Calculated properties

When CaPtAs2O8 (C2/m) (+2% biaxial strain in the (001) plane, other dimensions held) is calculated with r2SCAN, the mean distance to the nearest neighbour is 1.774 Å and the longest distance from O to its first shell of neighbours is 1.743 Å.
When MgCuF4 (P2_1/c) is calculated with r2SCAN (remark: doubtful: two programs disagree under PBEsol), the mean distance to the nearest neighbour is 1.928 Å, the lattice constant a is 5.438 Å and the mean distance from the Cu site to its 4 nearest neighbours is 1.935 Å.
We ran PBEsol on BaMgRh2N2 (P4/mmm) (on the lattice of CaMgRh2N2) and found that its mean distance to the nearest neighbour is 2.043 Å and its mean distance from the Ba site to its 4 nearest neighbours is 2.372 Å.
We ran r2SCAN on KAsF4 (C2) (+1.5% biaxial strain in the (001) plane, other dimensions held) and found that its mean distance to the nearest neighbour is 1.984 Å and its longest distance from As to its first shell of neighbours is 1.930 Å.
We ran r2SCAN on GaAl3N3As (Amm2) (lattice fixed to that of GaAl3N3P) and found that its mean distance to the nearest neighbour is 1.981 Å and its mean distance from the As site to its 4 nearest neighbours is 2.245 Å.
We ran PBEsol on barium molybdate(VI) (BaMoO4) (Cmcm) (lattice fixed to that of SrMoO4) and found that its mean distance to the nearest neighbour is 1.899 Å and its mean distance from the Ba site to its 8 nearest neighbours is 2.649 Å.
We ran r2SCAN on YLuO3 (R32) (lattice fixed to that of YScO3) and found that its mean distance to the nearest neighbour is 2.152 Å and its mean distance from the Lu site to its 6 nearest neighbours is 2.194 Å.
When Ag3Mg2BiO6 (C2/m) (lattice fixed to that of Na3Mg2BiO6) is calculated with r2SCAN, the mean distance to the nearest neighbour is 2.166 Å and the mean distance from the Ag site to its 6 nearest neighbours is 2.445 Å.
We ran r2SCAN on ScGa2AlN4 (P-42m) (-2.4% biaxial strain in the (100) plane, other dimensions held) and found that its mean distance to the nearest neighbour is 1.912 Å, its shortest distance from Al to its first shell of neighbours is 1.875 Å and its longest distance from Al to its first shell of neighbours is 1.875 Å.
We ran r2SCAN on InGaB2N4 (I-42m) ((110)-plane biaxial strain: +1.6%, cell clamped out of plane) and found that its mean distance to the nearest neighbour is 1.765 Å, its shortest distance from Ga to its first shell of neighbours is 1.957 Å and its longest distance from Ga to its first shell of neighbours is 1.967 Å.
When BiInSe2 (R3m) (lattice fixed to that of YInSe2) is calculated with HSE06, the mean distance to the nearest neighbour is 2.950 Å and the mean distance from the Bi site to its 6 nearest neighbours is 2.941 Å.
When MgCdPb2As4 (I-4) (lattice fixed to that of MgCdPb2P4) is calculated with r2SCAN, the mean distance to the nearest neighbour is 2.556 Å and the mean distance from the As site to its 4 nearest neighbours is 2.591 Å.
When SrGaAlS4 (P4/nbm) (lattice fixed to that of SrGaAlSe4) is calculated with r2SCAN, the mean distance to the nearest neighbour is 2.433 Å and the mean distance from the S site to its 2 nearest neighbours is 2.310 Å.
We ran r2SCAN on Ge3N4 (P31c) (+2.4% uniaxial strain along [11-20], other dimensions held) and found that its mean distance to the nearest neighbour is 1.843 Å, its shortest distance from Ge to its first shell of neighbours is 1.833 Å and its longest distance from Ge to its first shell of neighbours is 1.867 Å.
When In4GaAs3Sb2 (R3m) ((11-20)-plane biaxial strain: +1.5%, cell clamped out of plane) is calculated with r2SCAN, the mean distance to the nearest neighbour is 2.680 Å, the shortest distance from In to its first shell of neighbours is 2.661 Å and the longest distance from In to its first shell of neighbours is 2.867 Å.
We ran r2SCAN on TaB (Cmcm) (+1.6% biaxial strain in the (001) plane, other dimensions held) and found that its mean distance to the nearest neighbour is 2.152 Å, its shortest distance from Ta to its first shell of neighbours is 2.416 Å and its longest distance from Ta to its first shell of neighbours is 2.614 Å.